{"compound": "Be6As2Se3", "space_group": "I-4m2", "method": "r²SCAN+rVV10", "formation energy [eV/atom]": -0.6}
{"compound": "Sc3V5N", "space_group": "P4/mmm", "method": "r²SCAN, from the Fermi surface", "mean plasma frequency [eV]": 2.13}
{"compound": "LaSiO", "space_group": "P-3m1", "method": "r²SCAN, with independent particles", "film extinction coefficient at 193 nm": 1.97, "optical constant n of the film at a wavelength of 193 nm": 1.60, "thickness giving an optical density (OD) of 3 at a wavelength of 193 nm [nm]": 55}
{"compound": "Zn2SiS2", "space_group": "Imm2", "method": "r2SCAN", "calculated band-gap energy [eV]": 1.9}
{"compound": "CaB2C14", "space_group": "Fmm2", "system": "(010) face", "method": "r2SCAN", "surface energy σ [J m-2]": 0.5}
{"compound": "VB3", "space_group": "R-3m", "system": "(10-14) face", "method": "r2SCAN", "vacuum work function [eV]": 4.6}
{"compound": "Ba2Sr(BO3)2", "space_group": "C2/c", "method": "r²SCAN0", "high-frequency dielectric constant": 2.84, "minimum optical phonon frequency at q = 0 [1/cm]": 38, "highest zone-centre vibrational frequency including the LO shift [1/cm]": 1379}
{"compound": "Ti4GeSi3", "space_group": "P21/m", "method": "isotropic Eliashberg theory in r²SCAN", "superconducting critical temperature T_c from the isotropic Eliashberg equations [K]": 0.0}